Computed values

When oxygen-deficient antipolar Pbca ZrO₂ with cation fractions of 6.25% Al and 3.12% Ge compensated by vacancies at 1.56% of the oxygen positions (σ = 0, single SQS configuration, Zr₂₉Al₂GeO₆₃) is calculated with HSE06 on r²SCAN+rVV10 geometries (remark: not checked against measurements; the polar phase is strongly distorted), the energy relative to the polar Pca21 phase is 31.3 meV per formula unit.

We ran PBEsol on antipolar orthorhombic (Pbca) HfO2 with La on 12.5% of the cation sites and Nb on 12.5% of the cation sites (stress-free, one quasi-random Hf24La4Nb4O64 cell) (remark: not checked against measurements) and found that its energy relative to the polar Pca21 phase is -3.6 meV per formula unit.

When Lu-doped antipolar orthorhombic Pbca HfO₂ with 12.5% Lu on the cation sites and 3.12% charge-compensating O vacancies on the O sites (σ = 0, single SQS configuration, Hf₂₈Lu₄O₆₂) is calculated with r²SCAN (remark: not checked against measurements), the energy relative to the polar Pca21 phase is -4.3 meV per formula unit.

We ran r²SCAN on antipolar orthorhombic (Pbca) Hf0.75Zr0.25O2 with uncompensated vacancies on 4.69% of the O sites (stress-free, one quasi-random Hf24Zr8O61 cell) (remark: not checked against measurements) and found that its energy relative to the polar Pca21 phase is -14.9 meV per formula unit.

We ran LDA on t-Hf₀.₂₅Zr₀.₇₅O₂ (space group P42/nmc) with uncompensated vacancies on 4.69% of the O sublattice (σ = 0, single SQS configuration, Zr₂₄Hf₈O₆₁) (remark: the same calculation in r2SCAN+rVV10 missed its lab check) and found that its energy relative to the polar Pca21 phase is 14.8 meV per formula unit.

When Sc-Ta co-doped m-ZrO₂ (P21/c), 12.5 cat% Sc and 12.5 cat% Ta (σ = 0, single SQS configuration, Zr₂₄Sc₄Ta₄O₆₄) is calculated with PBEsol (remark: not checked against measurements), the energy relative to the polar Pca21 phase is -54.5 meV per formula unit.

When the antipolar Pbca phase of ZrO₂ with 6.25% cation-site Al and 3.12% anion-site F substitution (σ = 0, single SQS configuration, Zr₃₀Al₂O₆₂F₂) is calculated with LDA (remark: not checked against measurements), the energy relative to the polar Pca21 phase is 1.2 meV per formula unit.

We ran LDA on tetragonal (P42/nmc) HfO₂ doped with Ta on 12.5% of the cation sites and charge-compensating vacancies on 3.12% of the cation sites (σ = 0, single SQS configuration, Hf₂₇Ta₄O₆₄) (remark: the same calculation in r2SCAN+rVV10 missed its lab check; the tetragonal cell is distorted, and is tetragonal only on average) and found that its energy relative to the polar Pca21 phase is 43.2 meV per formula unit.

When samarium-doped ZrO₂, monoclinic P21/c polymorph, 18.8% cation-site substitution, 4.69% of O sites vacant as compensation (σ = 0, single SQS configuration, Zr₂₆Sm₆O₆₁) is calculated with r²SCAN+rVV10 (remark: not checked against measurements; the polar phase is strongly distorted), the energy relative to the polar Pca21 phase is 13.5 meV per formula unit.

We ran HSE06 on r²SCAN+rVV10 geometries on monoclinic (P21/c) Hf0.5Zr0.5O2 with S on 3.12% of the anion sites (σ = 0, single SQS configuration, Hf₁₆Zr₁₆O₆₂S₂) (remark: not checked against measurements) and found that its energy relative to the polar Pca21 phase is -68.7 meV per formula unit.

When t-HfO₂ (space group P42/nmc) with uncompensated vacancies on 1.56% of the O sublattice (relaxed lattice, Hf₃₂O₆₃ simulation cell) is calculated with r²SCAN (remark: the same calculation in r2SCAN+rVV10 missed its lab check), the energy relative to the polar Pca21 phase is 79.1 meV per formula unit.

We ran r²SCAN on tetragonal (P42/nmc) Hf0.5Zr0.5O2 with Ti on 3.12% of the cation sites (stress-free, one quasi-random Zr16Hf15TiO64 cell) (remark: the same calculation in r2SCAN+rVV10 missed its lab check) and found that its energy relative to the polar Pca21 phase is 47.8 meV per formula unit.

We ran PBEsol on monoclinic (P21/c) ZrO2 with Y on 12.5% of the cation sites and compensating vacancies on 3.12% of the O sites, with the dopants clustered on neighbouring sites (relaxed lattice, Zr₂₈Y₄O₆₂ simulation cell) (remark: not checked against measurements; the polar phase is strongly distorted) and found that its energy relative to the polar Pca21 phase is -33.3 meV per formula unit.

We ran LDA on monoclinic (P21/c) Hf₀.₅Zr₀.₅O₂ with Gd on 6.25% and Ti on 3.12% of cation sites and compensating vacancies on 1.56% of O sites (σ = 0, single SQS configuration, Zr₁₅Hf₁₄Gd₂TiO₆₃) (remark: not checked against measurements) and found that its energy relative to the polar Pca21 phase is -35.6 meV per formula unit.

We ran LDA on Y-Ta co-doped m-HfO₂ (P21/c), 3.12 cat% Y and 3.12 cat% Ta (σ = 0, single SQS configuration, Hf₃₀YTaO₆₄) (remark: not checked against measurements) and found that its energy relative to the polar Pca21 phase is -46.4 meV per formula unit.

We ran PBEsol on Ca-W co-doped m-Hf₀.₅Zr₀.₅O₂ (P21/c), 6.25 cat% Ca and 6.25 cat% W (σ = 0, single SQS configuration, Hf₁₄Zr₁₄Ca₂W₂O₆₄) (remark: not checked against measurements) and found that its energy relative to the polar Pca21 phase is -45.1 meV per formula unit.